[LAK on r2SCAN geometries] a-InGaZnO₄ (cooling rate 270 K/ps), O atom (bonded to 1 In and 3 Ga; 3.80 Å from the defect) at interstitial H (charge +1; as a hydroxyl; nearest metals Ga at 2.3 Å, Ga at 2.5 Å, In at 3.2 Å, Ga at 3.4 Å and In at 3.5 Å) (remark: such values missed their lab check; a learned potential made the glass; includes a lasting rearrangement of the glass): C_Q (e²qQ/h) of ¹⁷O = -3.10 MHz
[PBE0-D3(BJ)//ωB97X-D3(BJ)] gas-phase ion-pair formation e⁻ + SnMe2(iPr) → SnMe2⁻ + iPr⁺ + e⁻ (remark: not checked against measurements): minimum energy thermochemically required for the reaction at 0 K = 7.91 eV
[DFT (r2SCAN)] P21/c monoclinic phase of Hf₀.₅Zr₀.₅O₂ with Co dopants at 9.38% of cation sites and charge-neutralizing O vacancies at 4.69% of sites, σ = 0, single SQS configuration, Zr₁₅Hf₁₄Co₃O₆₁ (remark: not checked against measurements): orientationally averaged ε_∞ = 4.66
[binary-encounter-Bethe (BEB) theory on Hartree-Fock orbitals with an ωB97M-V threshold] gaseous GeH2(NMe2)2, name: bis(dimethylamino)germane (remark: not checked against measurements): maximum total electron ionization cross section σ_max = 19.4 Å², electron kinetic energy at the ionisation cross-section peak (E_peak) = 74 eV